First-principles data

HfMoN2 (P-3m1) (P-3m1 order with 8% unlike pairs) was studied in DFT (PBEsol), where its formation energy per atom equals -1.03 eV/atom.